First-principles data

Ba2PbSnO6 in P4/mmm, -1.5% uniaxial strain along [100] by DFT (PBE) (remark: doubtful) -> DOS within ~0.2 eV of E_F 0.049 states/eV per atom
Fe2Co5 in I4/mmm, -1.5% biaxial strain in the (001) plane by DFT-LDA (remark: doubtful) -> DOS within ~0.2 eV of E_F 1.516 states/eV per atom, degree of spin polarisation around E_F -10.13 %, maximum local spin moment 1.247 Bohr magnetons, energy relative to the unstrained structure 6.252 meV per atom, direction-averaged in-plane stress σ_ip (positive for tension) -7.243 GPa